the reaction CHCHCC* → CHCC* + CH* on Ru(10-15) was studied in optB88-vdW//rev-vdW-DF2 (remark: not checked against measurements), where its reaction energy (each species adsorbed separately) equals -0.15 eV.
Within r2SCAN+rVV10, the reaction Ru(EtCp)(NC4H4) → Ru(EtCp)* + NC4H4* (Ru(EtCp)(NC4H4) = (ethylcyclopentadienyl)(pyrrolyl)ruthenium) on clean Mo(110) surface (1.12 nm² cell) (remark: not checked against measurements) is found to have a reaction energy (from the separated reactants to the adsorbed products, with the surface annealed) of -4.67 eV.
Within RPBE//rev-vdW-DF2, the dissociation of adsorbed CCHCCHCHCHCO into adsorbed CCHCHCHCCHC and O on Rh(111) (remark: not checked against measurements) is found to have a reaction energy (each species adsorbed separately) of -0.03 eV.
the dissociation of adsorbed BHF2 into adsorbed BHF and F on Ir(211) was studied in r2SCAN+rVV10//rev-vdW-DF2 (remark: not checked against measurements), where its reaction energy (each species adsorbed separately) equals -0.07 eV.